Simulation summary

r2SCAN gives the (110) face of O$_{12}$Sc$_2$Si$_3$Sr$_3$ (Ia-3d) a surface energy of 1.61 J/m².
r2SCAN gives the (0001) face of GaN$_4$PSi (R-3) a surface energy of 2.03 J/m².
r2SCAN predicts that the (10-17) surface of BaHf(BO3)2 (R-3) has a surface energy of 0.79 J/m².
r2SCAN gives the (103) face of InKSb$_4$ (Pnma) a surface energy of 0.44 J/m².